formula  case  method  remark  C_Q (e²qQ/h) of ⁶⁷Zn [MHz]
amorphous InGaZnO4  Zn atom (bonded to 5 O at 1.95 to 2.42 Å), defect-free, quenched sample 8  r2SCAN with semicore states  such values missed their lab check; a learned potential made the glass  32.4